DFT results

Ge (Fd-3m), Pt migration by the interstitial mechanism, diamond-cubic, charge 0 by HSE06 → migration barrier for 3D percolation 0.44 eV
Zn2Ge2AsP3 (C2), Al on Zn's site, in the growth that favours it most by r²SCAN with HSE06 band edges → E_f(q = +1, EF = E_VBM) -0.34 eV, E_f(q = 0, EF = E_VBM) 1.42 eV
Cu2HgSnSeS3 (Cm), F at the S position (F_S), at (0.89, 0, 0.77), Wyckoff 2a by HSE06 → (+1/0) charge transition level above the VBM 0.62 eV, (+1/0) charge transition level below the CBM 0.00 eV
Li2CeMnCl8 (P2/m) by r²SCAN+U+rVV10 → shortest Li–Cl bond length 2.42 angstrom, shortest Mn–Cl bond length 2.42 angstrom, shortest Ce–Cl bond length 2.59 angstrom